DFT results

According to r2SCAN, a Sc–C defect pair (Sc_{Ga}–C_{N}) in GaN has a lowest calculated energy vs. the NN pair (charge -1, separation 3.23 Å) of -0.67 eV, a lowest calculated energy vs. the NN pair (charge -1, separation 3.73 Å) of -0.52 eV, a lowest calculated energy vs. the NN pair (charge -1, separation 3.74 Å) of -0.49 eV and a lowest calculated energy vs. the NN pair (charge -1, separation 4.54 Å) of -0.47 eV.
According to r2SCAN, F on O's site next to Ti on Hf's site in HfO2 (space group Pca21) has a lowest calculated energy vs. the NN pair (charge +1, separation 4.8 Å) of 0.18 eV and a lowest calculated energy vs. the NN pair (charge +1, separation 4.94 Å) of 0.14 eV.
According to r2SCAN, Hf on Al's site next to Sc on Al's site in wurtzite AlN (space group P63mc) has a lowest calculated energy vs. the NN pair (charge +1, separation 4.37 Å) of 0.00 eV.
At the r2SCAN level, Al on Zr's site next to F on O's site in monoclinic ZrO2 (space group P21/c) shows a lowest calculated energy vs. the NN pair (charge 0, separation 4.91 Å) of 0.39 eV and a lowest calculated energy vs. the NN pair (charge 0, separation 5.02 Å) of 0.43 eV.
According to r2SCAN, a Sc–Al defect pair (Sc_{Si}–Al_{Si}) in 4H-CSi (space group P6₃mc, hexagonal) has a lowest calculated energy vs. the NN pair (charge -2, separation 4.36 Å) of -0.17 eV.